Calculated properties

## ZrTa4C5 in R-3m, W dopant on a Ta site (W_Ta) (site 2 of 2), 25% W substitution
PBE results
lattice constant a: 3.182 angstrom
lattice parameter c: 38.98 angstrom
doped-site bond distance d_avg, averaged over the 6 nearest neighbours: 2.211 angstrom
ΔV_atom/V_atom: -1.329 %

## Nb3CN2 in I4/mmm
LDA results
electronic DOS in a window of about ±0.4 eV centered on the Fermi energy: 0.454 states/eV per atom

## HfSiO4 in Cmmm, (010) face, 12.9-Å-thick slab
BLYP results
calculated min. direct gap: 1.629 eV

## Ta3Mo3C4Si2 in P-3m1
PBE results
lattice constant a: 3.131 angstrom
lattice parameter c: 17.68 angstrom

## SnSb2Te4 in R-3m, two-dimensional crystal, thickness of 2 layers
HSEsol results
calculated band gap: 0.56 eV

## CsI, film with its surfaces parallel to the (110) planes, ~11 Å thick, outermost Cs replaced by Rb
HSEsol results
calculated band gap: 4.27 eV

## MoTiS3Te in P3m1, Sb dopant on a S site (Sb_S) (site 1 of 3), 16.7% Sb substitution
PBE+D3(BJ) results
remark: doubtful
electronic DOS in a window of about ±0.4 eV centered on the Fermi energy: 0.660 states/eV per atom
spin polarization around the Fermi energy: 7.52 %

## PtPdSe4 in P2/m, neutral Pd-on-Se antisite (next to 2 Pd and 1 Pt), 24-atom cell, from the pure elements
rVV10 results
defect formation energy: 0.64 eV